Calculated properties

At the r²SCAN level, B on C's site next to Mg on Si's site in 4H-SiC [P63mc] (on the hexagonal site of Si and the quasi-cubic site of C, net spin 1 μB at charge 0 and 0 μB at charge -1) (remark: one charge is never the lowest (negative U); such barriers missed their lab check, and real ones can be far lower) shows a Marcus barrier for hole capture in charge state -1 of 0.04 eV.
At the DD-PBE0 on HSE06 geometries level, the Mn_Ga-O_N complex in hexagonal gallium mononitride (charge +1, spin 2, about Cs symmetry, nucleus: Ga with 4 N at 1.94 to 1.97 Å, 3.18 Å from the atom with the most spin, mean of 2 alike) (remark: the isotropic part lacks core polarization) shows a ⁶⁹Ga isotropic hyperfine coupling of 17.1 MHz and a b(⁶⁹Ga) (axial hf term, A∥ = a + 2b) of 1.26 MHz.
At the r²SCAN level, an extra Br atom in amorphous Ti42Si8N50 (in one cell, at the most stable site, with nearby atoms Ti 2.53, Ti 2.61, Ti 2.65, N 2.80, Ti 2.81 Å away) (remark: a most stable site has a host atom moved to another place, and a lower one may have been missed; a learned potential made the glass) shows a wavenumber of the lowest of three localised bromine modes in a rigid host of 106 cm⁻¹, a rigid-host ν_vib(Br) for the middle of the three modes of 162 cm⁻¹ and a Br vibrational frequency (frozen host, highest of three modes) of 228 cm⁻¹.
At the rev-vdW-DF2 level, the reaction CoCp(CO)2* → Co(CO)2* + (Cp)* on Si-terminated CoSi2(111) precovered with 2.0 (Cp) per nm² (supercell area of 1.49 nm²) (remark: this method missed its lab check on clean surfaces' barriers; the layer rearranges into a higher form than its reference, and a lower one may exist; the search may have missed a lower arrangement of the layer; DFT didn't follow the whole path) shows an Ea from the adsorbed reactant of 1.31 eV.
According to HSE, the Al_Si-Au_Si complex in diamond cubic elemental silicon [Fd-3m] (lowest-energy structure taken separately for each charge) (remark: the spin is unsure) has a hydrostatic strain-induced shift in formation energy for charge state q = 0 at ΔV/V = -1.5% of 73 meV, a hydrostatic strain-induced shift in formation energy for charge state q = 0 at ΔV/V = +1.5% of -73 meV, a change in defect formation energy at -2% biaxial strain in the (001) plane, most favorable orientation, charge state 0 of 71 meV, a change in defect formation energy at +2% biaxial strain in the (001) plane, most favorable orientation, charge state 0 of -167 meV, an E_form(ε = -1%) − E_form(ε = 0), uniaxial σ ∥ [110], q = 0, lowest-energy orientation of -16 meV and an E_form(ε = +1%) − E_form(ε = 0), uniaxial σ ∥ [110], q = 0, lowest-energy orientation of -67 meV.
According to HSE, a regular C-C bond with added N near the SiO2/4H-SiC interface (polar faces, model 4) (1.1 Å from the SiO2/4H-SiC(0001) Si-face interface (interface 1), on the 4H-SiC side) (remark: one site in one model; the defect moves or rebonds away from this site) has a net magnetic moment (spin only) in charge state +2 of 1 μ_B, a distance from the N atom to its nearest bonded neighbor, C, in the +2 charge state of 1.442 Å, an IAO partial charge on N (charge state +2) of -0.68 e and a Hirshfeld spin on the main spin-bearing atom, C, q = +2 of 0.57 μ_B.
According to rev-vdW-DF2, SiHI2 adsorbed on O-precovered (17.0 nm⁻²) Si-terminated Mo3Si(110) (supercell area of 1.35 nm²) (remark: the surface itself rearranges; the layer rearranges into a lower form than its reference; the layer has a lower arrangement that the search missed; the search may have missed a lower arrangement of the layer; may include a further rebuilding of the surface) has a shortest Si(adsorbate)–Si(surface) bond length of 2.35 Å, an intramolecular I–Si bond length of the adsorbed species of 2.46 Å and an intramolecular Si–H bond length of the adsorbed species of 1.49 Å.
At the DD-PBE0 on HSE06 geometries level, the Nb_Hf-H_i complex in monoclinic hafnium(IV) oxide (charge -1, spin 1/2, about C1 symmetry, nucleus: Nb with 1 H at 1.76 Å and 7 O at 2.08 to 2.32 Å, part of the defect and with the most spin) (remark: transition-metal guests' couplings missed their lab check; the orbital term is left out, and may be large) shows an axial part (A∥ − A_iso)/2 of the niobium-93 hyperfine tensor of -98.8 MHz.
At the r2SCAN+rVV10 level, FE PbZr0.5Ti0.5O3 (tetragonal, P4mm, (001) orientation) contacted on both sides by VN(001) electrodes shorted together (17 cation planes thick, ending in PbO, ordered alloy, rock-salt VN strained to fit the film, abrupt single-domain model, planes counted from the interface that the polarization points away from) (remark: not checked against measurements) shows a layer-resolved density of states at EF for cation layer 7 of 7.6e-05 per eV per cation, a layer-resolved density of states at EF for cation layer 8 of 0.00050 per eV per cation, a layer-resolved density of states at EF for cation layer 9 of 1.7e-05 per eV per cation, a layer-resolved density of states at EF for cation layer 10 of 1.5e-05 per eV per cation, a layer-resolved density of states at EF for cation layer 11 of 1.5e-05 per eV per cation and a layer-resolved density of states at EF for cation layer 12 of 2.1e-05 per eV per cation.
At the PBEsol on HSE06 geometries level, the F_O-Ga_Zr complex in monoclinic zirconium(IV) oxide (charge -1, spin 1/2, on the O site with 3 Zr at a mean 2.09 Å, about C1 symmetry, nucleus: F with 2 Zr at 2.09 to 2.21 Å, part of the defect, 2.43 Å from the atom with the most spin) (remark: this charge is never the stable one) shows a Voronoi spin population of the atom of 0.041 electrons.
According to PBEsol ΔSCF on r2SCAN+rVV10 geometries, an In atom (bonded to 3 Cl, and to 3 Rh of the surface) of intact adsorbed InCl3 on bare Rh(111) (coverage 1.01 per nm²) (remark: its lab check passed, but had no case like this; its calibration, in a metal, may not carry over; at best metastable, as a reacted form is lower) has an In 3d5/2 binding energy (referenced to the Fermi level, calibrated to one measured line) of 443.88 eV.
According to RPBE//r2SCAN+rVV10, the reaction Cu* + NbCl5(g) → [1 Nb in Cu's place, with 4 Cl adsorbed]* + CuCl(g) at a top Cu atom (originally bonded to 1 O) on bare Cu2O(111) (1.24 nm² cell) (remark: not checked against measurements; a state may be metastable; another spin state is close in energy; its electronic state is in doubt) has a conversion-step reaction energy (negative = exothermic) of -1.45 eV.
At the r2SCAN+rVV10 on rev-vdW-DF2 geometries level, an ordered monolayer of the thiol C7H8S (R-SH → RS* + ½ H2, R = benzyl) on bare Ir(111) surface (remark: this kind of calculation missed its lab check) shows a surface density that minimises the energy per adsorbed molecule (3.93, 4.49 and 5.24 compared) of 3.93 molecules/nm².
According to optB88-vdW//rev-vdW-DF2, the reaction Al(CH3)2Cl* → Al(CH3)Cl* + CH3* on Al-terminated RuAl(100) precovered with 2.5 Me-amd per nm² (1.61 nm² cell, Me-amd: N,N'-dimethylacetamidinate) (remark: the same calculation in rev-vdW-DF2 missed its lab check on clean surfaces' barriers; the layer rearranges into a higher form than its reference, and a lower one may exist; the clean surface's cell may differ in width) has a transition-state energy relative to that on the clean surface, both referenced to the gas phase of 0.31 eV.
According to HSE, the La_Ca-O_F complex in cubic calcium difluoride [Fm-3m] (lowest-energy structure taken separately for each charge) (remark: not checked against measurements) has a diagonal component of the isotropic elastic dipole tensor, P11 = P22 = P33 (charge state 0, positive for lattice expansion) of 5.4 eV.
At the rev-vdW-DF2 level, the band of the skeletal bend at N bonded to two C, Ru and Ti (2 modes per cell) at the reacting site after the step Ti(NMe2)4 → Ti(NMe2)3* + NMe2* on clean Ru(0001) surface (1.0 nm² surface cell) (remark: such values missed their lab check in r2SCAN+rVV10; the product may have lower forms) shows an intensity-weighted band centre (harmonic) of 442 cm⁻¹.
According to G0W0@ωB97X-D3(BJ)//ωB97X-D3(BJ), gaseous NbI3 (name: niobium triiodide) (remark: not checked against measurements) has an EB of occupied level 7 (numbered from the HOMO, degenerate levels grouped) of 10.7 eV, an EB of occupied level 8 (numbered from the HOMO, degenerate levels grouped) of 11.2 eV, an EB of occupied level 9 (numbered from the HOMO, degenerate levels grouped) of 11.4 eV, an EB of occupied level 10 (numbered from the HOMO, degenerate levels grouped) of 12.0 eV, an EB of occupied level 11 (numbered from the HOMO, degenerate levels grouped) of 12.1 eV and an EB of occupied level 12 (numbered from the HOMO, degenerate levels grouped) of 20.8 eV.
According to PBEsol on r2SCAN geometries, cubic ScAl [Pm-3m] has a ΔEf of -0.47 eV per atom.
According to r2SCAN+rVV10//rev-vdW-DF2, the reaction Si3H8* → SiH3SiH2* + SiH3* on Si-terminated C54-TiSi2(111) precovered with 3.9 (Cp) per nm² (supercell area of 1.82 nm²) (remark: the same calculation in rev-vdW-DF2 missed its lab check on clean surfaces' barriers; the layer has a lower arrangement that the search missed; the saddle has no imaginary mode on a rigid slab; the layer rearranges into a higher form than its reference, and a lower one may exist; DFT didn't follow the whole path; it binds differently on the clean surface; the clean surface's cell may differ in width) has a transition-state energy relative to that on the clean surface, both referenced to the gas phase of 2.55 eV.
At the r2SCAN+rVV10 on rescaled rev-vdW-DF2 geometries level, P absorbed interstitially just under the (111) surface of Pd (1.7 P nm⁻², minimum-energy subsurface site no deeper than 2.15 Å) (remark: the same calculation in rev-vdW-DF2 missed its lab check on pure metals) shows a P absorption energy E_abs referenced to gas-phase PH3 − 3/2 H2 (negative values are exothermic) of -2.31 eV and a ΔE vs. P(ads) of -0.25 eV.
According to PBEsol on r2SCAN geometries, lanthanum diffusion via vacancies in cubic platinum dialuminide [Fm-3m] (on the Al sublattice, in a pair with one Al vacancy) (remark: the same calculation in r2SCAN missed its lab check; may not be converged with the cell's size) has an activation energy for diffusion with a frozen-in vacancy concentration of -0.08 eV.
According to HSE06 on r2SCAN geometries, a Zn atom (neighbours O at 1.87, 1.87 and 1.93 Å; nearest metal In at 3.04 Å; 2.4 Å from the defect) at an O vacancy (charge +2; the missing O was bonded to 2 In and 2 Zn; nearest metals Zn at 2.4 Å, In at 2.5 Å, Zn at 2.7 Å, In at 2.8 Å and Zn at 2.9 Å) in a-InZnO (In:Zn = 1:1) (remark: such values missed their lab check; a learned potential made the glass) has a ⁶⁷Zn quadrupolar coupling constant C_Q of 55.5 MHz and an EFG asymmetry parameter η of 0.23.
According to r²SCAN, ZnTe (F-43m) with Br on 6.25% of the Te sites (1.1×10²¹ cm⁻³) (periodic array of neutral dopants, at the undoped r2SCAN+rVV10 lattice, no spin-orbit coupling) (remark: not checked against measurements; the band is ill-defined at some k-points; the Fermi level is uncertain; the sampled k-points may miss some valleys) has an electron Fermi energy referenced to the conduction band edge of 0.732 eV.
According to HSE, the Al_Si-As_Si complex in α-quartz silicon(IV) oxide [P3_221] (lowest-energy structure taken separately for each charge) (remark: the supercell may bias an open shell's anisotropy; not checked against measurements) has a lowest eigenvalue of the elastic dipole tensor in charge state +1, with the Fermi level at the VBM (positive for lattice expansion) of -1.2 eV, a P2 (principal elastic dipole components ordered P1 ≤ P2 ≤ P3, positive = expansive), q = +1, EF = E_VBM of -0.1 eV and a largest elastic dipole eigenvalue at charge +1, Fermi energy at the valence-band maximum (positive if the lattice expands) of 2.5 eV.
At the r²SCAN level, the Mo_In-O_i complex in cubic diindium trioxide (+1 charge state, on the indium site with 6 oxygen neighbors between 2.13 and 2.23 Å) (remark: such values missed their lab check) shows an initial-state O 1s core-level binding energy shift relative to the pristine crystal for an atom 4.0 Å from the defect center of 0.57 eV.
According to r²SCAN, nickel diffusion via vacancies in tetragonal niobium trialuminide [I4/mmm] (on the Al sublattice, in a pair with one Al vacancy) has a Bader charge of Ni in the lowest-energy configuration of -1.28 e, a Ni magnetic moment in the lowest-energy configuration of 0 μ_B, a ground-state relaxation volume of -5.8 Å³, a d_min(Ni-Al) in the lowest-energy configuration of 2.60 Å and a d_min(Ni-Nb) in the lowest-energy configuration of 2.89 Å.
At the rev-vdW-DF2 level, CH3CH2CH2N(CH3)CH3* → CH3CHCH2N(CH3)CH3* + H*, Al/Cu-terminated θ-CuAl2(101) (remark: this method missed its lab check) shows an Ea from the adsorbed reactant of 1.61 eV and a saddle-point energy with respect to the gaseous reactant of 0.42 eV.
According to HSE, Ni on Al's site in α-Al2O3 [R-3c] (charge -2, spin 1/2, about C1 symmetry, nucleus: O with 3 Al at 1.79 to 1.90 Å and 1 Ni at 2.24 Å, 2.24 Å from the atom with the most spin) has an integrated p spin density inside the atomic PAW sphere of 0.015 electrons.
At the r2SCAN molecular dynamics level, the recoil ejection of TiH from the surface of (100)-oriented TiN with 5.6 × 10¹⁴ hydrogen atoms/cm² added to its bare surface (outward-normal kick to TiH (4× Ti-N, 1× Ti-H surface bonds, Ti at −2.19 Å relative to the highest atom), 0.71 nm² cell area, 0 K, one trajectory, 8.847 eV recoil) shows a restoring force on the TiH group at t = 102.74 fs of 0.58 eV/Å and a restoring force on the TiH group at t = 131.24 fs of 0.25 eV/Å.
According to r2SCAN + a Boltzmann size-effect model, orthorhombic HfAu3 [Pmmn] ((111)-oriented top face, current lying in the (111) plane and normal to [10-1], single-crystalline, specularity p = 0, a axis shorter than b) (remark: not checked against measurements; its bulk resistivity comes from a calculation that missed its lab check) has a thin-film resistivity at 295 K and 5 nm thickness of 28.3 μΩ cm, a thin-film resistivity at 295 K and 10 nm thickness of 22.9 μΩ cm and a thin-film resistivity at 295 K and 20 nm thickness of 20.2 μΩ cm.
According to HSE06 ΔSCF on r2SCAN+rVV10 geometries, a C atom (in C4H13N2OTi; bonded to 3 H and N; C-N 1.44 Å; one of 2 alike) of the adsorbed product of the step O-Ti(NMe2)3* + H2O → O-Ti(NMe2)2(OH)* + HNMe2 (earlier: Ti(NMe2)4 binds at O-H and loses NMe2 as HNMe2) on amorphous Ta2O5 with 4.7 OH per nm² (coverage 0.79 per nm²) (remark: its lab check passed, but had no case like this; one small patch, and a learned potential made the glass; the surface is metastable, as it has a lower form; the product may have lower forms) has a binding energy Eb of the carbon 1s level with respect to the vacuum level of the surface without adsorbates (calibrated to one measured line) of 290.61 eV.
At the r2SCAN on HSE06 geometries level, the Hf_La-O_i complex in hexagonal lanthanum sesquioxide [P-3m1] (charge +2, spin 1/2, about C1 symmetry, nucleus: La with 8 O at 2.34 to 3.03 Å, 2.77 Å from the atom with the most spin) shows a Voronoi spin population of the atom of -0.006 electrons.